DFT results

With r2SCAN's bands fitted to HSE06's (with spin-orbit coupling), we obtain for PbSnS2 (P21/c) (temperature: 600, bands: hse06, carriers: electrons, doping: 19) a HSE06 band gap of the underlying bands, including spin–orbit coupling of 1.31 eV.
Calculations on UMn2 (Fd-3m) with r2SCAN, from the optical spectrum yield a Drude plasma energy ħω_p of 3.04 eV.
With Eliashberg theory (on r2SCAN's linear response, with PBEsol's spin-orbit correction), we obtain for Nb2PdTe6 (C2/m) (spin-orbit: if heavy) an intrinsic coherence length ξ_0 (r²SCAN, SOC-corrected where applicable) of 1677 nm and an electron–phonon coupling constant times mean square phonon energy (r2SCAN, including any spin–orbit correction) of 93 meV².
Calculations on Hg3MoO4 (C2/c, No. 15) with r2SCAN+rVV10 yield a total magnetic moment per atom of 0.00 μB per atom.
With r2SCAN+rVV10, we obtain for AlSbAs2 (Pnma) a bulk modulus K of 47 GPa.
Calculations on LiGeTe2 (R-3m) (spin-orbit: if heavy) with Eliashberg theory (on r2SCAN's linear response, with PBEsol's spin-orbit correction) yield an intrinsic coherence length ξ_0 (r²SCAN, SOC-corrected where applicable) of 971 nm and an electron–phonon coupling constant times mean square phonon energy (r2SCAN, including any spin–orbit correction) of 77 meV².
Calculations on Sr2LaO3 (I4/mmm, No. 139) (wavelength: 633, thickness: 10) with PBEsol, for the best-conducting or the mean polarisation yield a lowest plasmon energy (best-conducting or mean polarization) of 1.91 eV and a photon energy at which the interband ε_2 reaches 1 for the best-conducting or the mean polarization of 2.28 eV.
With r²SCAN, we obtain for ordered Cs1.5Rb0.5PbSi (I-4c2, No. 120) a total magnetic moment per atom of 0.00 μB per atom.
Calculations on VMo3N (P4/nmm, No. 129) with r²SCAN yield an average volume per atom of 13.2 A^3/atom.
With r2SCAN+rVV10, we obtain for TaNbSiTe4 (P21/c, No. 14) an average volume per atom of 26.0 A^3/atom.
With r2SCAN+rVV10, we obtain for LuCuZn2Te3Se(0001) surface (R3m, No. 160) (remark: may be polar) a γ_surf of 0.61 J/m2.
Calculations on Cu3Ti2Ta2O12 (Pn-3) with r2SCAN+U yield a bulk modulus K of 234 GPa.
Calculations on K3Tc4O12 (P4/mmm, No. 123) with r2SCAN+rVV10 yield a modulus of rigidity of 122 GPa and a Young's modulus of 307 GPa.
Calculations on Lu3BiMo2O12(100) surface (P21/c, No. 14) with r2SCAN+U yield a γ_surf of 0.44 J/m2.
Calculations on TiV2O4 (Fd-3m) with r2SCAN+U yield a modulus of rigidity of 68 GPa and a Young's modulus of 181 GPa.
Calculations on Sr2AgHgCdV3O12 (Ibca, No. 73) with r²SCAN yield an E_f of -2.30 eV per atom.